DFT results

Q: What does DFT-HSE06 give for In2Se (space group Cmcm, #63) (remark: without LO-TO splitting)?
A: The highest optical phonon frequency at Γ is 124 1/cm.

Q: What does PBEsol+D3(BJ) give for RbIF2 (space group P63/mmc, #194) (remark: without LO-TO splitting)?
A: The highest optical phonon frequency at Γ is 479 1/cm.

Task: estimate the DFT-r2SCAN result for HfSn2SiO8 (space group I-4m2, #119) (remark: without LO-TO splitting).
Answer: highest optical phonon frequency at Γ 946 1/cm

Q: What does PET-OMAD-S+D3(BJ) (machine-learned potential) give for ordered Ba0.75Sr0.25C2 (space group C2, #5) (+1.8% shear strain between [100] and [010]) (remark: without LO-TO splitting)?
A: The highest optical phonon frequency at Γ is 1866 1/cm.

Task: estimate the DFT-r2SCAN result for InGa3NP2As (space group Pmm2, #25) (+3% biaxial strain in the (001) plane) (remark: without LO-TO splitting).
Answer: highest optical phonon frequency at Γ 544 1/cm

Task: estimate the DFT-r2SCAN result for Ta3W2 (space group I4/mmm, #139) (remark: without LO-TO splitting).
Answer: highest optical phonon frequency at Γ 182 1/cm

Q: What does r²SCAN+rVV10 give for BiAsSeTe2 (space group R-3m, #166) (on the lattice of BiSbSeTe2) (remark: without LO-TO splitting)?
A: The highest optical phonon frequency at Γ is 186 1/cm.

Q: What does DFT-PBEsol give for Ti2Sn (space group P63/mmc, #194) (remark: without LO-TO splitting)?
A: The highest optical phonon frequency at Γ is 288 1/cm.